Si (111) covered by ErSi / r2SCAN with HSE06 band edges (remark: 4f levels left out) / n-SBH 0.434 eV / p-SBH 0.685 eV; vs measured: ErSi on Si: Schottky barrier for electrons 0.28 eV (film, to inversion layer on p-type Si), Schottky barrier for holes 0.84 eV (p-type substrate)
hexagonal Sr (101̄0)/cubic BN (110) / r2SCAN+rVV10 with HSE06 band edges (remark: this method failed a lab check: a barrier's change between two metals on one substrate) / n-SBH 1.79 eV / p-SBH 4.00 eV
tetragonal Hf₃Si₂ (110)/monoclinic MgV₂O₆ (201) / r2SCAN+rVV10 with HSE06 band edges (remark: this method failed a lab check: a barrier's change between two metals on one substrate) / n-SBH 0.405 eV / p-SBH 3.58 eV
hexagonal V₂AlC (0001)/cubic SrO (100) / r2SCAN+rVV10 with HSE06 band edges (remark: this method failed a lab check: a barrier's change between two metals on one substrate) / n-SBH 0.924 eV / p-SBH 3.85 eV
BeTe (110) covered by Mo₂C / r2SCAN with HSE06 band edges (remark: this method failed a lab check: a barrier's change between two contacts on one III–V crystal; this method failed a lab check: a barrier's change between two nitrides or other such compounds on Si or Ge) / n-SBH 1.50 eV / p-SBH 0.904 eV
Fm-3m Ir(100) on Pm-3m BaSnO3(100), fit 2 / r2SCAN+rVV10 with HSE06 band edges (remark: this method failed a lab check: a barrier's change between two metals on one substrate) / n-SBH 0.403 eV / p-SBH 2.18 eV
hexagonal NbSi₂ (0001)/cubic Ge (111) / r2SCAN+rVV10 with HSE06 band edges (remark: this method failed a lab check: a barrier's change between two metals on one substrate) / n-SBH 0.640 eV / p-SBH 0.0306 eV
orthorhombic CaTi₂O₄ (010)/hexagonal K₃Sb (0001) / r2SCAN+rVV10 with HSE06 band edges (remark: this method failed a lab check: a barrier's change between two metals on one substrate) / n-SBH -0.403 eV / p-SBH 1.27 eV